{"compound": "CoPS (cobalt phosphosulfide)", "space_group": "Pca2_1", "system": "(100) surface plane, slab thickness = 5.3 Å", "method": "DFT (PBEsol)", "workfunction [eV]": 4.63}
{"compound": "Ir3MgNb2(110) slab", "space_group": "P4/mmm", "system": "slab thickness = 4.1 Å", "method": "DFT (PBEsol)", "workfunction [eV]": 4.28}
{"compound": "Ga3Ti5(101) slab", "space_group": "I4/mcm", "system": "slab thickness = 8.9 Å", "method": "hybrid DFT (HSE06)", "workfunction [eV]": 3.94}
{"compound": "Hg2La(11-20) slab", "space_group": "P6/mmm", "system": "slab thickness = 10.0 Å", "method": "rev-vdW-DF2", "workfunction [eV]": 4.03}
{"compound": "TaSe2", "system": "sheet", "method": "HSEsol", "workfunction [eV]": 5.66}
{"compound": "BaMg2AgZn", "space_group": "I4mm", "system": "(100) surface, 9.1 Å film", "method": "DFT (PBEsol)", "workfunction [eV]": 3.19}
{"compound": "HfNZr(11-20) slab", "space_group": "P3m1", "system": "slab thickness = 14.5 Å", "method": "DFT (PBEsol)", "workfunction [eV]": 3.12}
{"compound": "CoSn", "system": "(10-10) film, about 10 Å thick, with Pb for the outermost Sn", "method": "DFT (PBEsol)", "workfunction [eV]": 4.13}
{"compound": "Cu2LaSi2Y", "system": "film, in (11-20) orientation,, thickness: approx. 8 Å, indexing: ordered cell, substitution: Au for outermost Cu", "method": "vdW-DF3-opt1", "workfunction [eV]": 3.93}
{"compound": "BiIn4(001) slab", "space_group": "C2/m", "system": "slab thickness = 16.5 Å", "method": "DFT (LDA)", "workfunction [eV]": 4.00}
{"compound": "Au4InPd", "system": "film, in (100) orientation,, around 9 Å in thickness, indices relative to the ordered structure's axes", "method": "DFT (r2SCAN)", "workfunction [eV]": 5.00}
{"compound": "Nb2W5(10-11) slab", "space_group": "R-3m", "system": "slab thickness = 7.6 Å", "method": "rev-vdW-DF2", "workfunction [eV]": 4.25}
{"compound": "PtAu", "space_group": "Cmmm", "system": "(100) surface, 8.3 Å film", "method": "HSEsol", "workfunction [eV]": 5.07}
{"compound": "Au3In4Sb2(010) slab", "space_group": "Immm", "system": "slab thickness = 4.7 Å", "method": "DFT (r2SCAN)", "workfunction [eV]": 4.50}
{"compound": "In2Te(100) slab", "space_group": "Cmcm", "system": "slab thickness = 6.5 Å", "method": "DFT (LDA)", "workfunction [eV]": 4.38}
{"compound": "BaPd8P2", "space_group": "C2/m", "system": "(001) surface, 15.0 Å film", "method": "hybrid DFT (HSE06)", "workfunction [eV]": 4.74}
{"compound": "AgAlSr2(010) slab", "space_group": "P2_1/m", "system": "slab thickness = 9.3 Å", "method": "r²SCAN+D3(BJ)-ATM", "workfunction [eV]": 2.82}
{"compound": "CuIn2Ni2(10-10) slab", "space_group": "P-3m1", "system": "slab thickness = 3.6 Å", "method": "DFT (r2SCAN)", "workfunction [eV]": 4.14}
{"compound": "Zr6VGa2", "system": "(10-10) film, about 13 Å thick (on the ordered crystal's own axes), with In for the outermost Ga", "method": "DFT (LDA)", "workfunction [eV]": 4.16}
{"compound": "BaAuSn3", "space_group": "I4mm", "system": "(100) surface, 5.0 Å film", "method": "hybrid DFT (HSE06)", "workfunction [eV]": 4.04}
{"compound": "SSb2Sc3(10-10) slab", "space_group": "P-3m1", "system": "slab thickness = 13.6 Å", "method": "DFT (r2SCAN)", "workfunction [eV]": 3.54}
{"compound": "FePd3Ti4(110) slab", "space_group": "P4/mmm", "system": "slab thickness = 8.0 Å", "method": "DFT (PBEsol)", "workfunction [eV]": 4.19}
{"compound": "Ga6Ni5(001) slab", "space_group": "Immm", "system": "slab thickness = 5.9 Å", "method": "vdW-DF-C09", "workfunction [eV]": 4.63}
{"compound": "AuY2Zn(110) slab", "space_group": "Fm-3m", "system": "slab thickness = 5.0 Å", "method": "DFT (PBEsol)", "workfunction [eV]": 3.46}